Simulation summary

According to r2SCAN on HSE06 geometries, Pt on Si's site in β-Si3N4 (P63/m) (charge -3, spin 1/2, about C1 symmetry, nucleus: N with 3 Si at 1.72 to 1.77 Å, 3.13 Å from the atom with the most spin) (remark: in a test radical the isotropic part was over 25% off the all-electron value) has an isotropic ¹⁴N hyperfine coupling a of 8.35 MHz and an axial ¹⁴N hyperfine coupling b (A∥ = a + 2b) of 1.79 MHz.